{"compound": "Cu2CdI4", "space_group": "I-42m, no. 121", "method": "LDA", "reciprocal of the direction-averaged inverse hole effective mass [m_0]": 0.457, "Hill shear modulus [GPa]": 11.22, "aggregate Young's modulus Y (VRH) [GPa]": 29.42, "C11 [GPa]": 37.80, "C12 [GPa]": 25.29}
{"compound": "V6B3C", "space_group": "Amm2, no. 38", "system": "on the lattice of Mo6B3C", "method": "HSE06", "D(E) averaged from about 0.2 eV below to about 0.2 eV above E_F [states/eV per atom]": 0.259}
{"compound": "Co2Zn2Ge", "space_group": "P-3m1, no. 164", "method": "r2SCAN", "remark": "without LO-TO splitting", "ω_max(Γ) [cm-1]": 292}
{"compound": "MoRu2", "space_group": "I4/mmm, no. 139", "method": "r2SCAN", "lattice constant a [Å]": 2.710, "c [Å]": 11.65, "theoretical density [g/cc]": 11.56, "average nearest-neighbor distance [Å]": 2.665}
{"compound": "AlB3P2As2", "space_group": "P3m1, no. 156", "system": "+2% biaxial strain in the (0001) plane, other dimensions held", "method": "PBEsol", "remark": "without LO-TO splitting", "ω_max(Γ) [cm-1]": 719}
{"compound": "FrLiHgS2", "space_group": "I-4m2, no. 119", "method": "r2SCAN", "reciprocal of the direction-averaged inverse hole effective mass [m_0]": 0.610}
{"compound": "Pb3CdTe4", "space_group": "Pmmm, no. 47", "system": "-1% biaxial strain in the (001) plane", "method": "GFN1-xTB (tight binding)", "mean atomic volume [Å³/atom]": 29.5}
{"compound": "Zr5NbC2N4", "space_group": "Amm2", "method": "PBEsol", "mean atomic volume [Å³/atom]": 13.0}